Relaxed structures from a DFT study of Si on Hf's site near the interface of HfO2/SiO2 on Si(001)

They can include metastable forms and reference structures, such as a clean host or a free molecule. Learned potentials proposed many of the starting structures, and made any amorphous part.

A periodic cell (H4Hf32O130Si123, charge -2), relaxed in r2SCAN:
289
Lattice="10.8885 0 0 0 10.8885 0 1.0762 -0.3654 37.9438" pbc="T T T"
O 2.881 2.713 0.103
O 8.352 8.1 0.183
Si 4.062 3.833 0.3
Si 9.499 9.251 0.287
Si 1.627 1.705 0.391
Si 2.05 7.038 0.365
Si 4.143 9.376 0.44
Si 7.247 6.954 0.52
Si 7.54 1.783 0.586
Si 9.202 3.558 0.617
Si 0.279 8.121 1.546
Si 2.852 0.038 1.617
Si 8.51 0.001 1.725
Si 5.698 2.761 1.662
Si 3.053 5.446 1.719
Si 0.135 2.733 1.833
Si 8.339 5.365 1.817
Si 5.667 8.171 1.754
Si 4.29 1.365 2.988
Si 9.815 6.777 3.012
Si 1.554 9.515 3.004
Si 1.581 4.135 3.067
Si 4.362 6.788 3.137
Si 7.061 9.554 3.062
Si 9.812 1.279 3.198
Si 6.943 4.088 3.172
Si 5.648 0.009 4.386
Si 2.945 2.724 4.376
Si 8.368 2.688 4.429
Si 0.237 5.466 4.443
Si 8.43 8.147 4.373
Si 2.931 8.174 4.382
Si 5.659 5.453 4.538
Si 0.279 10.817 4.492
Si 7.001 1.35 5.782
Si 1.624 1.357 5.791
Si 4.264 4.065 5.807
Si 9.744 4.071 5.775
Si 1.588 6.83 5.782
Si 7.075 6.822 5.808
Si 4.298 9.526 5.766
Si 9.755 9.482 5.8
Si 8.375 -0.02 7.103
Si 0.224 2.71 7.122
Si 5.65 2.712 7.127
Si 2.922 5.457 7.128
Si 5.673 8.175 7.129
Si 2.964 0.001 7.153
Si 8.404 5.431 7.154
Si 0.221 8.139 7.156
Si 9.722 1.348 8.471
Si 4.322 1.367 8.518
Si 1.567 4.101 8.484
Si 7.005 4.067 8.491
Si 4.301 6.798 8.489
Si 9.75 6.793 8.53
Si 1.58 9.513 8.495
Si 7.037 9.532 8.497
Si 11.059 -0.037 9.813
Si 8.35 2.693 9.836
Si 2.956 2.77 9.819
Si 5.651 5.43 9.847
Si 2.958 8.166 9.844
Si 5.699 0.009 9.852
Si 11.098 5.426 9.87
Si 8.371 8.16 9.862
Si 1.559 1.369 11.061
Si 9.679 4.072 11.185
Si 1.585 6.807 11.204
Si 6.992 6.798 11.212
Si 4.358 9.523 11.187
Si 7.027 1.347 11.275
Si 4.316 4.089 11.261
Si 9.704 9.523 11.254
Si 2.968 0.076 12.378
Si 11.049 2.64 12.41
Si 5.674 2.716 12.64
Si 8.335 5.442 12.561
Si 2.959 5.499 12.586
Si 5.677 8.166 12.607
Si 11.105 8.158 12.561
Si 8.327 -0.055 12.677
Si 1.512 4.028 13.692
Si 1.664 9.6 13.722
Si 4.266 1.309 13.918
Si 9.77 1.318 13.917
Si 9.724 6.801 13.922
Si 7.005 4.105 14.025
Si 4.242 6.915 14.025
Si 6.995 9.465 14.134
Si 2.603 2.51 15.048
Si 0.547 0.176 15.132
Si 10.919 5.16 15.06
Si 8.71 2.949 15.198
Si 3.269 8.769 15.198
Si 5.083 10.388 15.211
Si 5.835 5.761 15.286
Si 8.227 7.833 15.441
O 1.558 1.376 15.608
O 9.831 4.064 15.692
O 7.047 6.751 15.765
H 0.819 5.781 16.149
O 3.01 3.341 16.395
O 8.16 2.18 16.546
O 11.172 10.236 16.535
H 5.363 -0.074 16.616
O 5.08 5.417 16.699
O 2.476 8.652 16.676
O 8.887 8.095 16.943
Si 1.261 9.361 17.506
Si 2.56 3.396 17.943
O 6.456 3.581 17.883
Si 7.83 2.736 18.029
O 10.007 5.924 18.009
O 1.043 3.996 18.112
Si 5.284 4.672 18.105
Si 9.764 7.517 18.185
O 11.206 8.25 18.215
O 9.198 3.484 18.52
O 2.647 1.91 18.554
O 3.8 4.22 18.624
Si 10.471 4.508 18.668
O 1.918 10.275 18.675
O 7.395 1.577 19.051
O 5.902 5.607 19.28
Si 2.037 0.771 19.503
O 8.991 7.77 19.625
O 11.438 1.305 19.913
O 6.621 10.128 20.002
O 10.665 4.752 20.248
Si 7.506 0.582 20.309
O 9.109 0.283 20.43
O 2.923 0.576 20.838
Si 6.315 5.217 20.801
Si 10.362 1.056 21.068
O 7.756 4.55 21.075
Si 9.156 8.008 21.224
Hf 5.945 8.826 21.303
O 5.189 4.192 21.399
O 6.313 6.686 21.511
O 3.156 5.817 21.573
O 10.3 8.987 21.628
O 7.1 1.187 21.743
Hf 9.632 4.483 21.843
O 4.084 8.264 21.81
O 9.974 2.434 21.913
O 7.809 8.574 22.039
O 2.76 3.157 22.085
Si 3.762 4.408 22.094
O 9.271 6.595 22.074
O 1.479 7.735 22.155
Si 2.954 7.234 22.332
O 11.016 0.311 22.354
Hf 3.057 1.052 22.748
O 5.466 10.201 22.673
Hf 11.53 9.264 23.148
O 11.203 4.845 23.161
Hf 7.522 6.679 23.325
O 2.547 9.977 23.264
O 4.832 1.853 23.535
Hf 6.581 0.839 23.643
O 1.528 1.858 23.723
O 3.698 4.668 23.742
O 6.421 5.062 23.75
Hf 10.36 1.594 23.979
O 8.778 4.92 23.995
O 3.294 7.249 24.012
O 8.359 2.077 24.078
O 5.838 7.627 24.113
Hf 1.772 3.86 24.158
Hf 4.394 9.222 24.192
O 11.396 7.856 24.686
Hf 10.357 6.05 24.761
O 8.662 7.499 24.803
O 10.549 10.649 24.755
Hf 4.934 5.89 24.915
O 3.604 0.294 25.096
Hf 7.356 3.69 25.106
O 6.098 10.191 25.076
O 10.954 3.098 25.283
O 1.302 5.501 25.489
O 6.522 1.722 25.589
Hf 4.45 2.162 25.641
O 5.379 3.939 25.583
O 2.649 3.055 25.864
Hf 2.09 7.336 26.043
O 3.636 8.762 26.078
O 6.595 6.076 26.379
O 3.683 6.023 26.46
O 9.704 6.006 26.641
O 8.514 9.842 26.654
O 1.41 0.81 26.85
Hf 8.277 7.662 26.771
Hf 10.425 10.504 26.813
O 1.193 9.141 26.92
Hf 2.968 10.488 26.943
Hf 6.559 10.614 27.013
O 9.893 1.54 27.072
O 7.689 3.928 27.106
Hf 0.972 2.75 27.171
O 4.644 1.051 27.371
O 6.555 8.603 27.502
Si 6.604 5.199 27.82
O 2.007 6.951 28.123
O 9.871 7.917 28.096
O 10.421 3.984 28.215
O 5.329 4.057 28.195
O 7.254 1.231 28.256
O 2.468 3.709 28.311
Hf 8.87 2.586 28.436
Hf 3.478 5.486 28.446
O 7.846 6.095 28.555
O 5.348 6.347 28.721
Hf 9.855 5.866 28.797
O 10.581 10.359 28.886
Hf 11.664 8.524 29
O 2.663 9.828 28.956
Hf 5.713 2.263 29.086
O 5.457 10.231 29.197
O 0.994 1.892 29.319
Hf 5.925 8.181 29.368
O 7.39 3.468 29.561
O 3.965 1.567 29.903
O 11.047 6.91 30.113
Hf 2.44 2.922 30.221
O 9.369 1.917 30.28
O 3.085 5.047 30.363
O 7.533 8.174 30.397
Hf 3.834 10.377 30.388
Hf 10.932 0.516 30.576
O 9.547 4.709 30.758
O 4.553 8.477 30.843
O 11.685 9.354 30.908
O 5.863 2.673 31.247
O 2.034 0.903 31.516
Hf 7.959 3.278 31.476
O 1.092 3.741 31.572
Si 10.616 4.522 31.945
Si 7.77 8.404 31.974
O 7.164 4.992 32.138
O 3.474 3.347 32.163
O 2.444 7.229 32.186
Hf 11.183 7.869 32.177
O 9.927 0.161 32.297
O 9.204 7.819 32.314
O 7.52 9.963 32.291
Hf 2.551 5.197 32.425
Si 4.869 2.639 32.533
O 7.78 1.689 32.632
O 11.285 5.812 32.638
O 3.291 9.86 32.563
O 4.366 1.114 32.843
O 6.528 7.628 32.781
Si 8.446 0.261 32.928
Si 2.838 0.496 32.899
O 4.771 5.964 32.926
Hf 4.094 7.969 32.916
O 9.823 3.577 33.045
Si 6.415 5.975 33.134
O 5.487 3.344 33.867
O 11.245 8.73 33.955
O 2.011 0.784 34.227
O 2.5 5.228 34.385
O 8.295 0.056 34.548
O 7.197 5.884 34.559
Si 10.035 3.426 34.717
O 3.444 7.649 34.768
O 11.561 2.862 35.039
O 8.837 2.494 35.228
O 9.666 4.905 35.247
O 3.535 2.53 35.307
O 9.307 7.459 35.265
Si 2.013 1.925 35.403
Si 5.157 2.802 35.39
Si 2.497 6.469 35.422
Si 10.8 8.138 35.388
O 6.243 1.572 35.512
Si 8.526 6.058 35.499
Si 7.853 1.236 35.565
O 11.873 6.973 35.718
O 5.477 3.799 36.635
O 10.854 9.212 36.627
O 1.917 1.221 36.858
O 2.938 5.901 36.876
O 7.925 5.959 36.998
O 8.196 0.783 37.061
H 10.736 3.611 37.215
H 5.874 9.589 37.176
O 4.138 7.883 37.875

A periodic cell (H4Hf32O130Si123), relaxed in r2SCAN:
289
Lattice="10.8885 0 0 0 10.8885 0 1.0762 -0.3654 37.9438" pbc="T T T"
O 2.858 2.74 0.152
O 8.327 8.128 0.187
Si 4.047 3.854 0.29
Si 9.474 9.281 0.254
Si 1.597 1.741 0.43
Si 2.02 7.063 0.367
Si 4.114 9.406 0.412
Si 7.206 6.989 0.485
Si 7.528 1.812 0.576
Si 9.192 3.595 0.608
Si 0.254 8.159 1.532
Si 2.836 0.063 1.615
Si 8.502 0.032 1.713
Si 5.686 2.788 1.657
Si 3.044 5.477 1.711
Si 5.643 8.214 1.736
Si 8.313 5.403 1.789
Si 0.11 2.783 1.858
Si 4.28 1.39 2.977
Si 9.793 6.81 2.989
Si 1.537 9.542 2.994
Si 7.045 9.589 3.041
Si 1.573 4.177 3.066
Si 4.353 6.82 3.12
Si 9.794 1.31 3.194
Si 6.936 4.12 3.155
Si 5.639 0.041 4.38
Si 8.357 2.722 4.436
Si 2.937 2.755 4.372
Si 0.223 5.507 4.433
Si 2.921 8.203 4.379
Si 8.413 8.182 4.362
Si 0.268 -0.038 4.489
Si 5.653 5.484 4.528
Si 1.615 1.388 5.783
Si 6.988 1.381 5.777
Si 4.258 4.099 5.796
Si 9.742 4.108 5.768
Si 1.575 6.863 5.776
Si 7.066 6.853 5.798
Si 9.742 9.515 5.79
Si 4.292 9.557 5.758
Si 8.369 0.015 7.107
Si 0.22 2.744 7.125
Si 5.642 2.747 7.132
Si 2.916 5.489 7.128
Si 5.668 8.206 7.132
Si 2.959 0.034 7.153
Si 8.4 5.466 7.156
Si 0.212 8.177 7.157
Si 4.32 1.396 8.517
Si 9.722 1.379 8.471
Si 1.567 4.133 8.484
Si 7.003 4.101 8.491
Si 4.299 6.826 8.488
Si 9.75 6.825 8.53
Si 1.575 9.546 8.494
Si 7.033 9.565 8.496
Si 11.061 -0.003 9.825
Si 8.349 2.725 9.846
Si 2.96 2.802 9.827
Si 5.699 0.041 9.861
Si 5.653 5.463 9.857
Si 11.103 5.46 9.876
Si 2.955 8.198 9.853
Si 8.372 8.195 9.869
Si 1.567 1.4 11.065
Si 9.685 4.106 11.186
Si 1.587 6.838 11.213
Si 6.994 6.837 11.217
Si 4.359 9.555 11.193
Si 7.028 1.375 11.282
Si 4.32 4.12 11.266
Si 9.707 9.554 11.261
Si 2.975 0.109 12.395
Si 11.061 2.676 12.419
Si 2.966 5.529 12.598
Si 8.346 5.486 12.57
Si 5.683 8.198 12.629
Si 11.11 8.191 12.573
Si 8.328 -0.023 12.692
Si 5.677 2.744 12.654
Si 1.524 4.059 13.701
Si 1.673 9.628 13.73
Si 4.279 1.332 13.937
Si 9.787 1.346 13.913
Si 9.735 6.839 13.938
Si 7.017 4.141 14.014
Si 4.255 6.929 14.041
Si 6.999 9.501 14.158
Si 0.555 0.2 15.145
Si 2.612 2.537 15.061
Si 10.941 5.203 15.073
Si 8.731 2.992 15.171
Si 3.273 8.781 15.207
Si 5.087 10.414 15.244
Si 5.851 5.774 15.306
Si 8.234 7.866 15.466
O 1.564 1.402 15.611
O 9.846 4.103 15.672
O 7.054 6.78 15.764
H 0.842 5.823 16.16
O 3.024 3.381 16.389
O 8.166 2.214 16.49
O 11.175 10.241 16.529
H 5.359 -0.048 16.647
O 5.12 5.399 16.712
O 2.466 8.637 16.661
O 8.889 8.12 16.96
Si 1.262 9.359 17.502
Si 2.568 3.416 17.941
O 6.451 3.527 17.912
Si 7.854 2.72 17.994
O 10.003 5.933 17.993
O 1.048 4.01 18.086
Si 5.305 4.647 18.121
Si 9.767 7.523 18.2
O 11.209 8.257 18.217
O 2.659 1.918 18.516
O 9.207 3.488 18.493
O 3.81 4.229 18.63
O 1.95 10.276 18.639
Si 10.477 4.518 18.656
O 7.484 1.467 18.916
O 5.943 5.579 19.284
Si 2.051 0.776 19.464
O 8.999 7.774 19.637
O 11.445 1.296 19.853
O 6.679 10.058 19.936
Si 7.543 0.531 20.215
O 10.69 4.766 20.227
O 9.137 0.253 20.448
O 2.941 0.571 20.791
Si 6.364 5.183 20.803
Si 10.404 1.041 21.041
O 7.805 4.527 21.089
Si 9.162 8.004 21.238
Hf 5.969 8.79 21.252
O 5.246 4.159 21.415
O 6.346 6.657 21.506
O 7.051 1.218 21.581
O 3.201 5.768 21.604
O 10.308 8.973 21.656
Hf 9.693 4.476 21.849
O 10.042 2.424 21.89
O 4.144 8.205 21.921
O 7.802 8.578 22.043
O 2.799 3.132 22.081
Si 3.821 4.363 22.12
O 9.282 6.588 22.072
O 1.53 7.715 22.14
O 11.106 0.295 22.302
Si 2.983 7.171 22.37
O 5.376 10.242 22.522
Hf 3.115 1.016 22.696
Hf 0.687 9.23 23.143
O 11.279 4.839 23.162
Hf 7.54 6.628 23.322
O 2.585 9.964 23.285
Hf 6.559 0.815 23.456
O 4.85 1.884 23.5
O 1.618 1.813 23.732
O 3.775 4.603 23.775
O 6.482 5.03 23.826
Hf 10.441 1.546 23.933
O 8.854 4.836 23.94
O 8.412 1.9 23.985
O 3.297 7.175 24.045
O 5.85 7.542 24.134
Hf 4.446 9.159 24.128
Hf 1.823 3.818 24.165
O 11.41 7.796 24.68
O 10.672 10.613 24.713
Hf 10.383 5.981 24.793
O 8.657 7.392 24.836
O 6.31 10.068 24.785
Hf 7.464 3.534 25.04
Hf 4.99 5.818 24.985
O 3.817 0.222 25.1
O 11.004 3.045 25.261
O 6.558 1.583 25.483
O 1.319 5.446 25.53
Hf 4.513 2.146 25.649
O 5.506 3.873 25.694
O 2.709 3.011 25.875
Hf 2.141 7.297 26.017
O 3.701 8.731 26.036
O 3.709 5.992 26.499
O 8.724 9.698 26.467
Hf 6.987 -0.238 26.598
O 6.545 6.233 26.576
O 9.681 5.989 26.686
O 1.535 0.771 26.822
O 8.105 3.639 26.817
Hf 8.301 7.585 26.797
Hf 10.614 10.469 26.77
O 1.284 9.099 26.921
Hf 3.087 10.453 26.941
O 10.012 1.457 27.075
Hf 1.004 2.724 27.173
O 4.67 1.024 27.41
O 6.534 8.94 27.558
O 7.337 1.046 28.119
Si 6.297 5.669 28.121
O 1.985 6.937 28.096
O 9.839 7.855 28.17
Hf 8.857 2.538 28.319
O 2.43 3.773 28.305
O 10.456 3.943 28.254
O 5.318 4.382 28.364
Hf 3.45 5.518 28.508
O 7.803 6.005 28.691
O 5.238 6.774 28.85
O 10.631 10.295 28.849
Hf 9.834 5.795 28.856
O 2.911 9.777 28.911
Hf 11.678 8.447 28.986
Hf 5.729 1.809 29.213
O 1.014 1.855 29.294
O 7.303 3.164 29.507
Hf 5.855 8.655 29.454
O 5.522 -0.187 29.809
O 3.796 1.625 29.898
O 11.073 6.845 30.119
Hf 2.372 2.999 30.211
O 9.393 1.874 30.274
O 2.988 5.101 30.395
O 7.482 8.313 30.356
Hf 10.888 0.509 30.529
Hf 3.599 10.499 30.587
O 9.501 4.666 30.78
O 0.938 9.31 30.851
O 4.502 8.667 30.968
O 5.838 2.471 31.3
Hf 7.924 3.173 31.417
O 1.95 0.865 31.591
O 1.046 3.719 31.628
Si 10.57 4.515 31.982
Si 7.764 8.374 31.954
O 3.468 3.36 32.128
O 7.062 4.872 32.089
O 2.428 7.212 32.218
O 9.206 7.766 32.199
Hf 11.196 7.864 32.15
O 9.932 0.027 32.258
O 7.514 9.893 32.416
Si 4.806 2.574 32.541
Hf 2.526 5.185 32.47
O 7.855 1.638 32.639
O 11.251 5.817 32.648
O 6.527 7.543 32.693
O 3.11 9.826 32.733
O 4.219 1.078 32.883
O 4.723 5.95 32.948
Si 8.485 0.198 32.956
Si 2.688 0.468 33.023
Hf 4.063 7.968 32.951
O 9.786 3.591 33.095
Si 6.379 5.909 33.079
O 5.429 3.284 33.87
O 11.201 8.72 33.931
O 1.863 0.809 34.327
O 2.449 5.215 34.428
O 7.183 5.845 34.502
O 8.36 0.068 34.587
Si 9.988 3.46 34.754
O 3.412 7.641 34.809
O 11.514 2.919 35.113
O 9.252 7.482 35.24
O 8.788 2.534 35.279
O 9.634 4.936 35.297
O 3.494 2.504 35.352
Si 5.124 2.764 35.395
Si 2.448 6.473 35.442
Si 10.753 8.144 35.364
O 6.221 1.541 35.523
Si 1.946 1.969 35.471
Si 8.475 6.076 35.471
Si 7.842 1.241 35.572
O 11.824 6.989 35.734
O 5.455 3.78 36.628
O 10.81 9.234 36.6
O 1.854 1.268 36.929
O 2.882 5.906 36.904
O 7.849 6.019 36.971
O 8.172 0.79 37.078
H 5.838 9.617 37.147
H 10.755 3.654 37.224
O 4.109 7.905 37.877

A periodic cell (H4Hf32O130Si123), relaxed in r2SCAN:
289
Lattice="10.8885 0 0 0 10.8885 0 1.0762 -0.3654 37.9438" pbc="T T T"
O 2.883 2.721 0.114
O 8.351 8.115 0.192
Si 4.065 3.841 0.279
Si 2.05 7.043 0.337
Si 9.502 9.263 0.261
Si 1.625 1.712 0.365
Si 4.144 9.389 0.407
Si 7.246 6.961 0.493
Si 7.543 1.79 0.554
Si 9.207 3.572 0.583
Si 0.281 8.129 1.523
Si 2.854 0.046 1.595
Si 5.702 2.766 1.642
Si 8.511 0.012 1.704
Si 3.054 5.455 1.698
Si 5.664 8.183 1.728
Si 0.132 2.745 1.811
Si 8.344 5.373 1.794
Si 4.294 1.368 2.966
Si 1.582 4.144 3.043
Si 9.818 6.785 2.988
Si 1.558 9.521 2.981
Si 7.059 9.564 3.035
Si 6.951 4.092 3.148
Si 4.365 6.795 3.112
Si 9.812 1.292 3.175
Si 5.649 0.014 4.374
Si 2.946 2.73 4.362
Si 8.372 2.695 4.43
Si 0.238 5.472 4.428
Si 2.934 8.179 4.374
Si 8.427 8.156 4.358
Si 5.663 5.456 4.521
Si 0.277 10.826 4.476
Si 1.622 1.363 5.777
Si 6.998 1.353 5.773
Si 4.265 4.073 5.792
Si 9.75 4.082 5.769
Si 1.586 6.834 5.772
Si 7.074 6.827 5.794
Si 4.301 9.533 5.757
Si 9.752 9.491 5.785
Si 8.374 -0.015 7.109
Si 0.226 2.715 7.127
Si 5.647 2.719 7.13
Si 2.923 5.461 7.13
Si 5.675 8.179 7.132
Si 2.962 0.007 7.152
Si 8.403 5.439 7.157
Si 0.217 8.147 7.154
Si 4.321 1.371 8.52
Si 9.724 1.351 8.475
Si 1.569 4.105 8.489
Si 7.005 4.073 8.494
Si 4.303 6.8 8.492
Si 9.751 6.799 8.533
Si 1.577 9.519 8.495
Si 7.036 9.536 8.503
Si 11.06 -0.034 9.831
Si 2.957 2.772 9.839
Si 5.697 0.015 9.866
Si 8.348 2.696 9.852
Si 5.652 5.433 9.865
Si 11.099 5.43 9.884
Si 2.953 8.169 9.857
Si 8.371 8.163 9.881
Si 1.558 1.371 11.081
Si 9.68 4.075 11.199
Si 1.583 6.809 11.219
Si 6.989 6.802 11.231
Si 4.353 9.53 11.199
Si 7.024 1.349 11.291
Si 4.316 4.094 11.279
Si 9.706 9.524 11.273
Si 2.965 0.078 12.411
Si 11.049 2.644 12.442
Si 8.334 5.443 12.592
Si 2.956 5.501 12.611
Si 5.673 8.172 12.633
Si 11.105 8.157 12.588
Si 8.323 -0.051 12.702
Si 5.673 2.716 12.669
Si 1.514 4.03 13.72
Si 1.661 9.598 13.751
Si 4.27 1.305 13.949
Si 9.768 1.316 13.943
Si 9.726 6.8 13.949
Si 4.241 6.914 14.049
Si 7.003 4.104 14.053
Si 6.991 9.471 14.162
Si 2.605 2.509 15.082
Si 10.923 5.162 15.096
Si 0.543 0.172 15.166
Si 8.708 2.944 15.232
Si 3.265 8.765 15.234
Si 5.829 5.76 15.318
Si 5.085 10.389 15.254
Si 8.226 7.835 15.47
O 1.556 1.373 15.622
O 9.831 4.061 15.704
O 7.045 6.752 15.775
H 0.828 5.785 16.178
O 3.01 3.341 16.419
O 8.16 2.168 16.567
O 11.17 10.227 16.559
H 5.365 -0.071 16.655
O 5.065 5.424 16.72
O 2.47 8.646 16.699
O 8.889 8.095 16.959
Si 1.256 9.354 17.541
O 6.452 3.586 17.87
Si 2.557 3.39 17.972
O 10.005 5.914 18.008
Si 7.82 2.735 18.051
O 1.037 3.986 18.12
Si 5.279 4.67 18.124
Si 9.761 7.504 18.206
O 11.202 8.24 18.236
O 9.192 3.48 18.531
O 2.65 1.901 18.571
O 3.798 4.218 18.644
Si 10.467 4.503 18.682
O 1.921 10.27 18.695
O 7.369 1.583 19.069
O 5.908 5.602 19.291
Si 2.038 0.766 19.528
O 8.974 7.75 19.632
O 11.439 1.303 19.924
O 6.618 10.122 20.009
Si 7.499 0.578 20.318
O 10.667 4.755 20.257
O 9.104 0.288 20.421
Si 6.319 5.21 20.814
O 2.922 0.566 20.861
Si 10.355 1.054 21.072
O 7.761 4.547 21.084
Si 9.155 8 21.229
Hf 5.951 8.817 21.309
O 5.193 4.182 21.405
O 6.314 6.682 21.52
O 3.165 5.811 21.577
O 10.306 8.982 21.602
O 7.1 1.176 21.758
O 9.968 2.431 21.92
Hf 9.634 4.479 21.853
O 4.092 8.261 21.858
O 7.811 8.572 22.048
O 2.764 3.148 22.1
Si 3.766 4.399 22.1
O 9.274 6.593 22.086
O 1.476 7.721 22.153
Si 2.949 7.222 22.341
O 10.997 0.303 22.36
O 5.478 10.191 22.688
Hf 3.048 1.044 22.772
Hf 11.52 9.252 23.138
O 11.209 4.845 23.168
Hf 7.524 6.67 23.331
O 2.531 9.959 23.261
O 4.843 1.847 23.545
Hf 6.578 0.829 23.652
O 1.512 1.856 23.724
O 3.7 4.663 23.747
O 6.425 5.051 23.752
Hf 10.35 1.589 23.981
O 8.781 4.917 24.003
O 3.283 7.238 24.027
O 8.349 2.077 24.085
O 5.835 7.617 24.123
Hf 1.774 3.854 24.162
Hf 4.385 9.199 24.172
O 11.397 7.846 24.681
Hf 10.363 6.042 24.766
O 8.664 7.499 24.807
O 10.523 10.639 24.752
Hf 4.935 5.877 24.913
O 3.562 0.313 25.058
Hf 7.364 3.689 25.115
O 6.06 10.189 25.102
O 10.948 3.103 25.285
O 1.306 5.495 25.506
O 6.53 1.701 25.615
Hf 4.466 2.147 25.643
O 5.385 3.926 25.585
O 2.658 3.035 25.862
Hf 2.095 7.337 26.032
O 3.634 8.789 26.077
O 6.603 6.058 26.373
O 3.693 6.033 26.461
O 9.693 5.995 26.643
O 8.491 9.858 26.657
O 1.376 0.814 26.823
Hf 8.267 7.639 26.765
Hf 10.414 10.505 26.806
O 1.179 9.143 26.904
Hf 2.929 10.507 26.913
Hf 6.586 10.601 27.021
O 9.87 1.54 27.065
O 7.686 3.921 27.119
Hf 0.964 2.76 27.164
O 4.601 0.978 27.343
O 6.536 8.589 27.474
Si 6.595 5.191 27.821
O 2.004 6.956 28.115
O 9.859 7.918 28.082
O 5.317 4.026 28.184
O 10.415 3.983 28.215
O 7.229 1.234 28.267
O 2.458 3.714 28.303
Hf 8.875 2.588 28.436
Hf 3.461 5.486 28.437
O 7.837 6.098 28.553
O 5.357 6.31 28.71
Hf 9.848 5.869 28.797
O 2.655 9.84 28.926
O 10.574 10.36 28.877
Hf 11.659 8.528 28.985
Hf 5.733 2.288 29.124
O 5.462 10.199 29.154
O 0.995 1.889 29.303
Hf 5.934 8.152 29.355
O 7.397 3.474 29.573
O 3.977 1.572 29.892
O 11.043 6.916 30.102
Hf 2.438 2.918 30.214
O 9.371 1.918 30.28
Hf 3.843 10.367 30.347
O 3.091 5.043 30.354
O 7.544 8.184 30.38
Hf 10.936 0.514 30.568
O 9.553 4.714 30.75
O 4.55 8.463 30.809
O 11.696 9.357 30.892
O 5.88 2.663 31.254
O 2.04 0.915 31.501
Hf 7.98 3.281 31.488
O 1.098 3.743 31.564
Si 10.626 4.529 31.934
Si 7.774 8.411 31.958
O 7.168 4.992 32.131
O 3.484 3.349 32.151
O 2.449 7.232 32.171
Hf 11.186 7.873 32.16
O 9.933 0.153 32.288
O 9.207 7.827 32.306
O 7.518 9.969 32.276
Hf 2.562 5.201 32.413
Si 4.875 2.641 32.531
O 3.308 9.867 32.525
O 7.794 1.692 32.642
O 11.292 5.818 32.628
O 4.375 1.119 32.85
O 6.528 7.632 32.758
Si 8.453 0.256 32.919
Si 2.849 0.498 32.878
O 4.772 5.966 32.913
Hf 4.099 7.973 32.895
O 9.828 3.581 33.032
Si 6.417 5.98 33.118
O 5.495 3.354 33.86
O 11.26 8.731 33.942
O 2.022 0.78 34.21
O 2.501 5.228 34.375
O 8.303 0.048 34.54
O 7.201 5.895 34.545
Si 10.041 3.427 34.701
O 3.451 7.654 34.752
O 11.567 2.863 35.026
O 8.849 2.493 35.223
O 9.672 4.904 35.236
O 3.542 2.531 35.306
O 9.319 7.462 35.259
Si 2.02 1.925 35.378
Si 5.164 2.804 35.375
Si 2.504 6.475 35.402
Si 10.811 8.141 35.37
Si 7.859 1.235 35.542
O 6.25 1.577 35.507
Si 8.534 6.061 35.475
O 11.886 6.986 35.724
O 5.481 3.802 36.625
O 10.854 9.221 36.612
O 1.918 1.227 36.842
O 2.952 5.901 36.858
O 8.2 0.782 37.045
O 7.933 5.962 36.98
H 5.875 9.601 37.146
H 10.755 3.627 37.19
O 4.135 7.895 37.865
